r2SCAN predicts that CaCu3Al2 (#63) has a permittivity at 633 nm (ε1) of -8.6 and a permittivity at 633 nm (ε2) of 19. r2SCAN predicts that Cu5Ge (R32) has a permittivity at 633 nm (ε1) of -15 and a permittivity at 633 nm (ε2) of 13. r2SCAN gives V3Co3Pt2 (#47) a permittivity at 633 nm (ε1) of 4.9 and a permittivity at 633 nm (ε2) of 34. r2SCAN+rVV10 gives La2CuSe (#63) a permittivity at 633 nm (ε1) of -1.9 and a permittivity at 633 nm (ε2) of 5.6.